At the RPBE level, O interstitial at the asymmetric Σ75 (3 -4 0)/(2 -11 10) grain boundary in bcc Mo (52.2°) (site ranked 135 of 142 from the most stable by a learned potential, 0.67 solute atoms per nm²) (remark: not checked against measurements) shows a segregation energy from its most stable site in bulk Mo (negative if bound) of -0.10 eV.